First-principles data

Within r2SCAN+rVV10, a free-standing (110) film of 8 cation layers cut from cubic (Fm-3m) ZrO2 (with 3 H2O taken up on each face per 36 Å² cell) (remark: not checked against measurements; the film left that phase as it relaxed, and what it became depends on the search) is found to have a mean bond length of OH bound to 3 cations (at the surface) of 2.31 Å, a mean Bader charge of OH bound to 3 cations (at the surface) of -0.71 e and a mean Bader charge of H2O bound to no cations (at the surface) of 0.00 e.

a polar o-phase (Pca21) Hf0.5Zr0.5O2 (011) film with 8 layers of metal ions and vacuum on both sides (polar axis c, Hf and Zr in alternate planes, with 3 HF taken up on each face per 37 Å² cell) was studied in r2SCAN+rVV10 (remark: not checked against measurements), where its mean bond length of OH bound to 3 cations (at the polarization's positive face) equals 2.27 Å, its mean Bader charge of OH bound to 3 cations (at the polarization's positive face) equals -0.67 e, its mean bond length of H2O bound to 1 cation (at the polarization's positive face) equals 2.18 Å and its mean Bader charge of H2O bound to 1 cation (at the polarization's positive face) equals 0.06 e.

a free-standing (101) film of 12 cation layers cut from polar orthorhombic (Pca21) HfO2 (polar axis c, with 3 H2O taken up on each face and 1 × (H⁺ taken off on the positive face and H⁺ added on the negative face) per 36 Å² cell) was studied in r2SCAN+rVV10 (remark: not checked against measurements), where its mean bond length of OH bound to 3 cations (at the polarization's positive face) equals 2.24 Å and its mean Bader charge of OH bound to 3 cations (at the polarization's positive face) equals -0.67 e.

a freestanding (01-12)-oriented α-Ga2O3 (corundum structure, R-3c) film 8 cation layers thick (indexed on a 5.0 × 5.0 × 13.4 Å cell, with 1 H2O taken up on each face per 27 Å² cell) was studied in r2SCAN+rVV10 (remark: not checked against measurements), where its mean bond length of OH bound to 3 cations (at the surface) equals 2.07 Å and its mean Bader charge of OH bound to 3 cations (at the surface) equals -0.65 e.